Calculated properties

H_i in a-InGaZnO₄, q = +1, hydroxyl site: O coordinated by In (2.13 Å), In (2.19 Å), next O 1.97 Å away from H; r2SCAN (remark: a learned potential made the glass; this method's wavenumbers just missed their lab check); harmonic O-H stretching frequency: 3452 cm^-1; R_O-H: 0.979 Å; H Bader charge: 0.58 e